| Compound | Case | Functional | Remark | Molecular adsorption energy (negative if bound) [eV] |
|---|---|---|---|---|
| hydroxylated monoclinic HfO2(-111), with 2.3 terminal OH and 2.3 bridging OH per nm² | MoOCl4 adsorbed, 1.31 nm² cell | rev-vdW-DF2//r²SCAN+rVV10 | not checked against measurements; includes a surface proton's move; the adsorbed molecule has a nearly broken bond | -2.17 |